formula & space group & system & theory & ΔE_ads(CO) at the HSE06 level [eV] \\
\hline
AlBeLa3S7 & P6_3 & (10-10) surface & the study of adsorption in HSE06 (starting from r2SCAN's structures) & -0.51 \\
La2SbN & P4/nmm & (001) surface & the study of adsorption in HSE06 (starting from r2SCAN's structures) & -0.18 \\
ScBeLa3S7 & P6_3 & (11-20) surface & the study of adsorption in HSE06 (starting from r2SCAN's structures) & -0.36 \\
cubic ZnS & - & (110) surface & the study of adsorption in HSE06 (starting from r2SCAN's structures) & -0.25 \\
PdRhNb6 & Pm-3 & (111) surface & the study of adsorption in HSE06 (starting from r2SCAN's structures) & -3.056 \\
SnZnCuAgTe4 & I-4 & (110) surface, slab: large & the study of adsorption in HSE06 (starting from r2SCAN's structures) & -0.43 \\
HgAg2GeTe4 & I-4 & (110) surface & the study of adsorption in HSE06 (starting from r2SCAN's structures) & -0.22 \\
stannite Cu2CdGeSe4 & I-42m & (001) surface & the study of adsorption in HSE06 (starting from r2SCAN's structures) & -0.40 \\
Mn3Si2Se6 & P-31c & (0001) surface & the study of adsorption in HSE06 (starting from r2SCAN+rVV10's structures) & -0.55 \\
InNaSb & C2/m & (001) surface & the study of adsorption in HSE06 (starting from r2SCAN's structures) & -0.14 \\
BaC4O4 & I4/mcm & (100) surface & the study of adsorption in HSE06 (starting from r2SCAN+rVV10's structures) & -0.65 \\
SiS2 & P2_1/c & (100) surface, slab: large & the study of adsorption in HSE06 (starting from r2SCAN+rVV10's structures) & 0.01 \\
Sr3Sn2O7 & Cmcm & (100) surface & the study of adsorption in HSE06 (starting from r2SCAN+rVV10's structures) & -0.66 \\
W4Nb & R-3m & (11-20) surface & the study of adsorption in HSE06 (starting from r2SCAN's structures) & -2.188 \\
TaZrN & P4/nmm & (110) surface & the study of adsorption in HSE06 (starting from r2SCAN's structures) & -3.033 \\
Ti2Sc2O7 & C2/m & (111) surface & the study of adsorption in HSE06 (starting from r2SCAN's structures) & -0.40 \\
Mo2WTi3B4 & Amm2 & (122) surface & the study of adsorption in HSE06 (starting from r2SCAN's structures) & -2.656 \\
In5CuTe8 & C2 & (121) surface, slab: large & the study of adsorption in HSE06 (starting from r2SCAN's structures) & -0.59 \\
ordered ZnSe0.5S0.5 & P-4m2 & (112) surface & the study of adsorption in HSE06 (starting from r2SCAN's structures) & -0.25 \\
Cd3Rh2Y3 & P-62m & (10-10) surface & the study of adsorption in HSE06 (starting from r2SCAN's structures) & -1.538 \\
Sc2CSe & R-3m & (10-14) surface, slab: large & the study of adsorption in HSE06 (starting from r2SCAN's structures) & -1.65 \\
GaInTe3 & Cc & (010) surface, slab: large & the study of adsorption in HSE06 (starting from r2SCAN's structures) & -0.25 \\
β-NaFeO2-type MgSiN2 & - & (100) surface & the study of adsorption in HSE06 (starting from r2SCAN+rVV10's structures) & -0.94 \\
HgAg2GeSeS3 & Cm & (010) surface & the study of adsorption in HSE06 (starting from r2SCAN's structures) & -0.25 \\
Rh4SiAs3 & Pm & (001) surface & the study of adsorption in HSE06 (starting from r2SCAN's structures) & -0.97 \\
ScY2N3 & P-3m1 & (10-12) surface & the study of adsorption in HSE06 (starting from r2SCAN+rVV10's structures) & -1.45 \\
HfSiO4 & I41/amd & (100) surface & the study of adsorption in HSE06 (starting from r2SCAN+rVV10's structures) & -0.38 \\
BeZnTe2 & I-42d & (110) surface, slab: large & the study of adsorption in HSE06 (starting from r2SCAN+rVV10's structures) & -0.66 \\
ZnMg2P2 & P3m1 & (11-20) surface & the study of adsorption in HSE06 (starting from r2SCAN's structures) & -0.25 \\
YSb3S6 & P2_1/m & (001) surface & the study of adsorption in HSE06 (starting from r2SCAN+rVV10's structures) & -0.02 \\
InI & Cmcm & (010) surface & the study of adsorption in HSE06 (starting from r2SCAN+rVV10's structures) & 0.003 \\
RbSb & P2_1/c & (100) surface & the study of adsorption in HSE06 (starting from r2SCAN+rVV10's structures) & -0.13 \\